Calculated properties

tin diffusion along the Σ11 (113)[1-10] symmetric tilt grain boundary in face-centered cubic rhodium was studied in RPBE (remark: the same calculation in r2SCAN missed its lab check), where its Em of the substitutional Sn–Rh vacancy pair along [1-10] equals 1.22 eV and its Em of the substitutional Sn–Rh vacancy pair along [33-2] equals 1.93 eV.